Calculated properties

PBEsol predicts that the point defect Si(B) in a sheet of BSe (on 1 of 32 sublattice sites) has a ΔE_sub of 2.1 eV.
SOGGA predicts that the point defect Se(Te) in stannite-type Cu2CdSiTe4 (on 1 of 16 sublattice sites) (remark: doubtful: it includes the strain energy of another functional's geometry) has a ΔE_sub of -0.4 eV.
r2SCAN predicts that the point defect Fe(Mn) (site 1 of 2) in BiInMn2O6 (bismuth indium manganese oxide) (R3, #146) (on 1 of 8 sublattice sites) has a ΔE_sub of 1.6 eV.
PBEsol gives the point defect Mn(Cr) in L12 CrNi3 (Pm-3m, #221) (on 1 of 8 sublattice sites) a ΔE_sub of -0.4 eV.
r2SCAN gives the point defect Ni(Co) in L21 HfCo2Sn (on 1 of 16 sublattice sites) (remark: doubtful) a ΔE_sub of -0.1 eV.
rVV10 gives the point defect F(S) (site 1 of 2) in TaS2 (tantalum sulfide) (R-3m, #166) (on 1 of 16 sublattice sites) a ΔE_sub of -1.8 eV.
r²SCAN+D3(BJ) predicts that the point defect Ba(Rb) in CsRb2MgBr5 (cesium rubidium magnesium bromide) (Immm, #71) (on 1 of 8 sublattice sites) (remark: doubtful) has a ΔE_sub of 0.8 eV.
MACE-MPA-0 (machine-learned potential) gives the point defect Pd(Al) (13-fold site) in Fe3Al2Si3 (iron aluminum silicide) (P-1, #2) (on 1 of 8 sublattice sites) a ΔE_sub of 0.9 eV.
MACE-MPA-0 (machine-learned potential) gives Ge substituting for Pb (site 3 of 3) in Pb5Sn3Te8 (Cmmm) (1 in 10) (remark: doubtful: the cells may differ in a second way, such as a distortion that only some of them made, so their differences needn't come from the stated change) a ΔE_sub of 0.8 eV.
r2SCAN gives the point defect Zr(Y) (next to 2 As and 4 Se) in Y4AsSe3 (I4/mmm, #139) (on 1 of 16 sublattice sites) a ΔE_sub of 1.8 eV.
vdW-DF gives the point defect Ba(Sr) (4-fold site) in Sr9CaSi6 (strontium calcium silicide) (C2/m, #12) (on 1 of 18 sublattice sites) (remark: doubtful: it includes the strain energy of another functional's geometry) a ΔE_sub of 0.3 eV.
PET-OMat-S (machine-learned potential) gives Ca substituting for V in D022 VAl3 (I4/mmm) (1 in 9) a ΔE_sub of 2.1 eV.
r2SCAN predicts that the point defect Te(P) (9-fold site) in MgCo6P4 (magnesium cobalt phosphide) (P-6m2, #187) (on 1 of 12 sublattice sites) has a ΔE_sub of 3.7 eV.
PET-OMAD-S (machine-learned potential) gives the point defect Hf(Ca) (site 1 of 3) in Ca5Y3S8 (calcium yttrium sulfide) (R-3m, #166) (on 1 of 10 sublattice sites) a ΔE_sub of 2.0 eV.
LDA predicts that the point defect Pd(Zr) in cubic BaZrO3 (Pm-3m, #221) (on 1 of 8 sublattice sites) (remark: doubtful: it includes the strain energy of another functional's geometry) has a ΔE_sub of 9.3 eV.
PBEsol gives Hf substituting for Sc in ScPt2Zn3 (P6/mmm) (1 in 6) a ΔE_sub of 0.5 eV.
r2SCAN gives In substituting for Bi in tetragonal zircon BiVO4 (I41/amd) (1 in 8) a ΔE_sub of -0.4 eV.
PBEsol predicts that the point defect Lu(Pb) (site 2 of 2) in Pb3O4 (lead oxide) (Pbam, #55) (on 1 of 12 sublattice sites) has a ΔE_sub of -4.4 eV.
OFR2 gives Y substituting for Sn in 4H-SnS2 (P63mc) (1 in 8) (remark: doubtful: it includes the strain energy of another functional's geometry) a ΔE_sub of -2.4 eV.
MACE-MPA-0 (machine-learned potential) gives the point defect P(Ti) in Ruddlesden–Popper Sr3Ti2O7 (on 1 of 8 sublattice sites) a ΔE_sub of 3.7 eV.
SevenNet-l3i5 (machine-learned potential) gives Fe substituting for Ir in IrAg2Zn5 (C2/m) (1 in 4) a ΔE_sub of 1.2 eV.
PBEsol predicts that the point defect S(N) in Mn7PdN2 (manganese palladium nitride) (P4/mmm, #123) (on 1 of 8 sublattice sites) (remark: doubtful) has a ΔE_sub of 2.5 eV.
r²SCAN+rVV10 gives As substituting for O (4-fold site) in Ca2SnO4 (Pbam) (1 in 16) a ΔE_sub of 6.7 eV.
PBEsol gives Ca substituting for Ba (7-fold site) in orthorhombic Ba2SiO4 (Pnma) (1 in 8) a ΔE_sub of 0.0 eV.